{"formula": "Se", "sg": "Pm-3m", "xc": "PBE+D3(BJ)", "mean density of states in a window of roughly ±0.2 eV centred on EF [states/eV per atom]": 0.479, "⟨vF⟩ [10⁵ m/s]": 16.35}
{"formula": "KSbN2O8", "sg": "R-3, no. 148", "case": "biaxial ε∥ = -3%, (0001) plane", "xc": "PBE", "a-axis length [Å]": 4.473, "cell parameter along the c axis [Å]": 24.84, "crystal density [g/cm³]": 3.668, "avg. NN distance rNN [Å]": 1.544, "distance from nitrogen to the closest atom in its first coordination shell [Å]": 1.250, "longest N bond length in the first coordination shell [Å]": 1.250}